Calculated properties

When Mn2RuGe5 (P-4n2) is calculated with r2SCAN, the net magnetization is 0.08 μ_B/atom. We ran LDA on Ag2BaGe2 (I4/mmm, no. 139) and found that its net magnetization is 0.00 μ_B/atom. We ran r2SCAN+rVV10 on Ga2LaMg5 (Amm2, no. 38) and found that its net magnetization is 0.00 μ_B/atom. When AlBi7O48V8Zn16 (P1, no. 1) is calculated with r2SCAN, the net magnetization is 0.00 μ_B/atom. We ran r2SCAN on Co7Dy3Mn2 (R-3m, no. 166) (remark: 4f moments left out) and found that its net magnetization is 1.29 μ_B/atom. We ran r2SCAN on Mg11PdSr (C2/m, no. 12) and found that its net magnetization is 0.00 μ_B/atom. We ran r2SCAN on CoGe4Ni3 (Pm, no. 6) (remark: the magnetic order is undecided) and found that its net magnetization is 0.00 μ_B/atom. When BaIInO6 (P312, no. 149) is calculated with r2SCAN, the net magnetization is 0.00 μ_B/atom. When Gd5Pb3 (P63/mcm, no. 193) is calculated with r2SCAN+rVV10, the net magnetization is 4.76 μ_B/atom. When Lu7HfW8O32 (P1) is calculated with r2SCAN+U (remark: the magnetic order is undecided), the net magnetization is 0.19 μ_B/atom. When CsCuS4 (P212121) is calculated with r2SCAN+rVV10, the net magnetization is 0.00 μ_B/atom. When Cl2Er2P (P-3m1, no. 164) is calculated with r2SCAN+D4 (remark: 4f moments left out), the net magnetization is 0.00 μ_B/atom. We ran r2SCAN on Mg3Pd3Zn2 (R3m, no. 160) and found that its net magnetization is 0.00 μ_B/atom. We ran PBEsol on MoN6Ti5 (C2/m, no. 12) and found that its net magnetization is 0.00 μ_B/atom. When BaCaF2Mg2P2 (P4/nmm, no. 129) is calculated with r2SCAN, the net magnetization is 0.00 μ_B/atom. We ran r2SCAN on lithium metaplumbate (Li2PbO3) (C2/c, no. 15) and found that its net magnetization is 0.00 μ_B/atom. We ran r2SCAN+rVV10 on Ta3Sn (Pm-3n) and found that its net magnetization is 0.00 μ_B/atom. We ran r2SCAN on PtSiZr (Pnma, no. 62) and found that its net magnetization is 0.00 μ_B/atom. We ran r2SCAN on Cr3Si-type PtV3 and found that its net magnetization is 0.00 μ_B/atom. When Ag3InSr2 (Cm, no. 8) is calculated with r2SCAN, the net magnetization is 0.00 μ_B/atom. We ran HSE06 on O3-NaO2Sc (R-3m, no. 166) and found that its net magnetization is 0.00 μ_B/atom. We ran r2SCAN on Ba3Cd2As4 (C2/m) and found that its net magnetization is 0.00 μ_B/atom. We ran r2SCAN on CuHo2O12Si4 (P-1, no. 2) (remark: 4f moments left out; the magnetic order is undecided) and found that its net magnetization is 0.05 μ_B/atom. When HfLa6O12 (R-3, no. 148) is calculated with r2SCAN, the net magnetization is 0.11 μ_B/atom. When K16Na16SnO3(TeO3)15 (P3) is calculated with r2SCAN, the net magnetization is 0.00 μ_B/atom. When Mn3Os2Si3 (P63/mcm, no. 193) is calculated with r2SCAN, the net magnetization is 0.00 μ_B/atom. We ran rev-vdW-DF2 on Bi2Al2Te5 (P-3m1) and found that its net magnetization is 0.00 μ_B/atom. When Ga2GeTe (I-42d) is calculated with HSEsol, the net magnetization is 0.00 μ_B/atom. When In2SbTi5 (I4/mmm, no. 139) is calculated with r2SCAN, the net magnetization is 0.00 μ_B/atom. When Ga4Hf3Zn4 (Immm, no. 71) is calculated with r2SCAN, the net magnetization is 0.00 μ_B/atom. When AlInP2 (I-42d, no. 122) is calculated with HSE06, the net magnetization is 0.00 μ_B/atom. We ran r2SCAN on Fe2NiPt4Cu (P4mm) and found that its net magnetization is 1.09 μ_B/atom.